Simulation summary

When CoNi2B (cobalt nickel boride) (space group Cmcm) is calculated with r²SCAN, the permittivity at 633 nm (ε1) is -8.8 and the permittivity at 633 nm (ε2) is 19.